With r2SCAN, we obtain for GaAsO4 (I41md, tetragonal) a conduction-band effective mass of 0.28 m_0.
With r2SCAN, we obtain for AlAcSrGeO6 (F-43m, cubic) a conduction-band effective mass of 0.35 m_0.
Calculations on InSrLiN2 (P2/m, monoclinic) with r2SCAN yield a conduction-band effective mass of 0.18 m_0.
With r2SCAN+rVV10, we obtain for TlOBr (Pmmn, orthorhombic) a conduction-band effective mass of 0.21 m_0.
Calculations on Al4P2S3 (Cmc21, orthorhombic) with r2SCAN yield a conduction-band effective mass of 0.62 m_0.
With r2SCAN+rVV10, we obtain for CuLi4Cl5 (C2/c, monoclinic) a conduction-band effective mass of 0.63 m_0.
With HSE06 with spin-orbit coupling where it matters, we obtain for ZrCl2 (P63/mmc) (carriers: electrons) a conduction-band effective mass of 0.79 m_0.
With r2SCAN, we obtain for CdHgI4 (Pban, orthorhombic) a conduction-band effective mass of 0.28 m_0.
With r2SCAN, we obtain for AcZn3N3 (R-3c) a conduction-band effective mass of 0.48 m_0.
Calculations on sanmartinite (WZnO4) with r2SCAN yield a conduction-band effective mass of 1.54 m_0.
With r2SCAN+rVV10, we obtain for SnPb3Se3Br2 (P3m1, trigonal) a conduction-band effective mass of 0.28 m_0.
Calculations on Zn4Li2O5 (I-4, tetragonal) with r2SCAN yield a conduction-band effective mass of 0.32 m_0.
With r2SCAN, we obtain for CuGa2Si2As5 (P1) a conduction-band effective mass of 0.18 m_0.
With r2SCAN, we obtain for GaMgGeN3 (P21, monoclinic) a conduction-band effective mass of 0.25 m_0.
Calculations on InGaTe2 (R3m) with r2SCAN yield a conduction-band effective mass of 0.32 m_0.
Calculations on Cd3LaTlSe5 (P3m1, trigonal) with r2SCAN+rVV10 yield a conduction-band effective mass of 0.25 m_0.
With r2SCAN, we obtain for AgGaSeS (I212121) a conduction-band effective mass of 0.15 m_0.
With r2SCAN+rVV10, we obtain for Zn7Se5Br4 (I-4m2, tetragonal) a conduction-band effective mass of 0.22 m_0.
With r2SCAN, we obtain for SnSe (Pmn21, orthorhombic) a conduction-band effective mass of 0.22 m_0.
Calculations on Sr3SnS4 (R3m) with r2SCAN yield a conduction-band effective mass of 0.47 m_0.
With r2SCAN, we obtain for WYSrNaO6 (F-43m, cubic) a conduction-band effective mass of 0.71 m_0.
With r2SCAN+rVV10, we obtain for MgAl2Te2Se2 (R-3m) a conduction-band effective mass of 0.35 m_0.
With r2SCAN+D3, we obtain for Ar3Hg (P63/mmc, hexagonal) a conduction-band effective mass of 0.53 m_0.
With r2SCAN+U, we obtain for CrSbO4 (Cmmm, orthorhombic) a conduction-band effective mass of 0.59 m_0.
With r2SCAN+rVV10, we obtain for SnNiS2Br2 (R-3m, rhombohedral) a conduction-band effective mass of 0.57 m_0.
With r2SCAN, we obtain for TlKO (C2/m, monoclinic) a conduction-band effective mass of 0.42 m_0.
Calculations on V2Tl4O7 (R-3m, rhombohedral) with r2SCAN+rVV10 yield a conduction-band effective mass of 1.23 m_0.
Calculations on InMg2NaS4 (Cmmm, orthorhombic) with r2SCAN yield a conduction-band effective mass of 0.42 m_0.
Calculations on infinite-layer FeSrO2 (P4/mmm, tetragonal) with r2SCAN yield a conduction-band effective mass of 0.36 m_0.
Calculations on BiCaO3 (R3, rhombohedral) with r2SCAN+rVV10 yield a conduction-band effective mass of 0.70 m_0.
Calculations on CuGeBO4 (I-4, tetragonal) with r2SCAN yield a conduction-band effective mass of 0.44 m_0.
With r2SCAN+rVV10, we obtain for Sr2NI (R-3m, rhombohedral) a conduction-band effective mass of 0.51 m_0.